Calculated properties

TaAs in No. 109
functional: MACE-MPA-0+D3(BJ) (machine-learned potential)
atomic volume: 17 Å³ per atom